{"formula": "TaPtSe4", "sg": "C2/c", "xc": "rev-vdW-DF2", "remark": "doubtful: it includes the strain energy of another functional's geometry", "formation energy from the elements [eV per atom]": -0.50}
{"formula": "Bi2RuScO6", "sg": "R3", "xc": "DFT-LDA", "remark": "doubtful: it includes the strain energy of another functional's geometry", "formation energy from the elements [eV per atom]": -1.98}
{"formula": "ordered Sc₀.₅In₀.₅N", "sg": "#156", "xc": "r²SCAN", "formation energy from the elements [eV per atom]": -1.06}
{"formula": "VSn2", "sg": "P6222", "xc": "MACE-MPA-0 (machine-learned potential)", "formation energy from the elements [eV per atom]": 0.20}